Cu2ZnSnS4 (Ama2), +2.4% uniaxial strain along [100], other dimensions held; r2SCAN meta-GGA; average DOS within approximately ±0.4 eV of the Fermi level: 0.295 states/eV per atom; energy difference ΔE with respect to the unstrained lattice: 3.275 meV per atom; tension-positive uniaxial stress: 2.190 GPa
Al₂As₃Ga₄P₃ (Pm), +3.6% axial strain in the [100] direction; GGA-PBEsol; theoretical minimum direct band gap: 0.962 eV
HfN₃TiZr (P2₁/m); DFT-LDA (remark: doubtful: it includes the strain energy of another functional's geometry); total-energy difference E − E(ordered P2/m): -4.570 meV per atom
C13H16Ru (P212121); HLE17; m_e*: 5.58 m0